At the r2SCAN+rVV10 level, Ba11In6O3 (I4/mcm) shows an energy change ΔE on sulphurisation with H2S of -1.44 eV per H₂S.